DFT results

We ran rSCAN on cubic LaAlO$_3$ [Pm$\bar{3}$m, #221] ((111) plane strained biaxially by -1.2%) and found that its average electron effective mass is 0.54 m₀.
When Mg$_2$CdCaS$_4$ [Cm, #8] is calculated with DFT-PBEsol, the average electron effective mass is 0.25 m₀.
We ran r2SCAN+D3(BJ) on Al$_2$TeSe [P6$_3$mc, #186] and found that its average electron effective mass is 0.44 m₀.
We ran RPBE on an atomically thin sheet of MoS$_2$ (biaxial in-plane strain ε = -2.4%) (remark: doubtful) and found that its average electron effective mass is 0.80 m₀.
When Hf$_2$ZrTiO$_8$ [Pmm2, #25] (at 1.5 gigapascals) is calculated with DFT (LDA) (remark: doubtful), the average electron effective mass is 2.03 m₀.
We ran DFT-r2SCAN on Pb2TiZrO6 [Pmm2] (remark: doubtful) and found that its average electron effective mass is 1.25 m₀.
We ran DFT-PBEsol on YGaAl$_2$N$_4$ [P$\bar{4}$2m, #111] (+5.4% shear deformation between [110] and [001]) and found that its average electron effective mass is 0.24 m₀.
When Te$_2$MoO$_9$ [Cmmm, #65] is calculated with DFT-PBE (remark: doubtful: the gap is so narrow that the bands may be inverted), the average electron effective mass is 0.35 m₀.
When YGa5N6 [P-3m1] is calculated with DFT (LDA), the average electron effective mass is 0.24 m₀.
We ran DFT-PBE on Sr$_3$HfTi$_2$O$_9$ [P4/mmm, #123] (at 4 gigapascals) and found that its average electron effective mass is 0.64 m₀.
When In$_2$GaAlN$_4$ [Cm, #8] is calculated with DFT-PBE, the average electron effective mass is 0.10 m₀.
When MgZnCl$_4$ [P$\bar{4}$m2, #115] (uniaxially strained by +1% along [110]) is calculated with r2SCAN+D3(BJ), the average electron effective mass is 0.45 m₀.
We ran DFT-PBEsol on BaCaTi$_2$O$_6$ [Pm, #6] and found that its average electron effective mass is 0.66 m₀.
We ran DFT (LDA) on MgZn$_2$O$_3$ [Cmc2$_1$, #36] (+3% shear deformation between [010] and [100]) and found that its average electron effective mass is 0.25 m₀.
We ran DFT-PBE on Rb2KCs3Cl3Br3 [Cmm2] (+3.6% biaxial strain in the (010) plane) and found that its average electron effective mass is 0.36 m₀.
When Y$_2$ScInN$_4$ [R3m, #160] is calculated with DFT-r2SCAN, the average electron effective mass is 0.40 m₀.
When MgMnF4 [Cmmm] is calculated with DFT-PBE, the average electron effective mass is 0.52 m₀.
We ran DFT-PBEsol on Al$_4$PAs$_3$ [Amm2, #38] and found that its average electron effective mass is 0.30 m₀.
We ran DFT (LDA) on a sheet of Ge4P2BrCl (+6% uniaxial strain in its plane, at right angles to a shortest lattice vector, other dimensions held) and found that its average electron effective mass is 0.48 m₀.
We ran optB88-vdW on AsSbSeTe$_2$ [R3m, #160] (remark: doubtful: the gap is so narrow that the bands may be inverted) and found that its average electron effective mass is 0.14 m₀.
We ran DFT-PBEsol on TaNbSb2O10 [Pm] (-1.2% biaxial strain in the (001) plane) and found that its average electron effective mass is 0.49 m₀.
When Li$_4$CaB$_2$O$_6$ [Pnnm, #58] is calculated with PBEsol+D3(BJ), the average electron effective mass is 0.60 m₀.
When CuAsF$_4$ [R$\bar{3}$m, #166] (at the lattice parameters of CuSbF$_4$) is calculated with TPSS, the average electron effective mass is 1.27 m₀.
When CuPt-ordered InGaP2 [R3m] (+0.75% biaxial strain in the (0001) plane) is calculated with DFT-PBE, the average electron effective mass is 0.06 m₀. Experiment gives InGaP2 (partially ordered, R3m) an electron mass of 0.08 m_e (film, from linear shift of interface free-electron to acceptor line in GaAs/InGaP2 heterostructure, magneto-photoluminescence).